Computed values

Calculations on BaCoPaO5 (C2/c) with r2SCAN+U yield an average Ba Bader charge of 1.63 e, an average Co Bader charge of 1.65 e, an average Pa Bader charge of 2.97 e and an average O Bader charge of -1.25 e.